Simulation summary

CaGaMgPt [C2/m] by DFT (r2SCAN) => resistivity times mean free path along worst axis 25.5 ×10⁻¹⁶ Ω m²
Li3Nd2PmSe6 [C2/m] by hybrid DFT (HSE06) (remark: 4f levels left out) => computed band gap 2.1 eV
K3Cu2HP4O14 [P-1] by DFT (r2SCAN) => hole mass (along [110]) 3.6 m_e, hole mass (at 14° from [1−10]) 12 m_e, hole mass (at 13° from the normal to the ab plane) 38 m_e
Si<sub>3</sub>Sr<sub>2</sub>Zn<sub>5</sub> [P4mm] by DFT (r2SCAN) => bulk modulus 70 GPa
CaCeCl<sub>8</sub>Li<sub>2</sub> [P-1] by r²SCAN+rVV10 => energy of formation -2.3 eV per atom
magnesium metavanadate [C2/c] by r²SCAN shifted to the HSE06 gap => refractive index at 589 nm (along c) 2.02, refractive index at 589 nm (perpendicular to the bc plane) 2.05, refractive index at 589 nm (along b) 2.12
W3NiB3 [Cmcm] by DFT (r2SCAN) => elastic constant (C11) 574 GPa, elastic constant (C12) 262 GPa, elastic constant (C13) 227 GPa, elastic constant (C22) 600 GPa, elastic constant (C23) 194 GPa, elastic constant (C33) 628 GPa
Ag12ZnAl6 [R-3] by DFT (r2SCAN) => electrons per atom (filled shells, Ag 4d) 9.8, band centre from the Fermi level (filled shells, Ag 4d) -5.58 eV, electrons per atom (filled shells, Zn 3d) 10, band centre from the Fermi level (filled shells, Zn 3d) -7.86 eV, electrons per atom (filled shells, Al 3p) 2.6, band centre from the Fermi level (filled shells, Al 3p) -3.90 eV
lithium hexafluoroaurate [R-3] by DFT (r2SCAN) => shear modulus 18.4 GPa, Young's modulus 44.5 GPa, Poisson ratio 0.21, density 5.45 g/cm³, hydrostatic bulk modulus 24.5 GPa, universal anisotropy index 1.1
C<sub>34</sub>H<sub>22</sub>N<sub>4</sub>O<sub>8</sub> [P-1] by r²SCAN+rVV10 => electrons per atom (filled shells, C 2p) 2.6, band centre from the valence band top (filled shells, C 2p) -5.15 eV, electrons per atom (filled shells, H 1s) 0.6, band centre from the valence band top (filled shells, H 1s) -6.25 eV, electrons per atom (filled shells, O 2p) 4.7, band centre from the valence band top (filled shells, O 2p) -3.27 eV
PS<sub>5</sub>Ti<sub>4</sub> [C2/m] by DFT (r2SCAN) => states at the Fermi level 0.53 per eV per atom
Ge<sub>4</sub>Si<sub>2</sub>Sr<sub>3</sub> [C2/m] by DFT (r2SCAN) => mean Bader charge (Sr) 1.38 e, mean Bader charge (Ge) -0.78 e, mean Bader charge (Si) -0.50 e